Compound	Symmetry	Functional	Calculated bandgap [eV]
ordered Zr₀.₆Ti₀.₄N	I4/mmm, no. 139	PBEsol+DMFT	0.00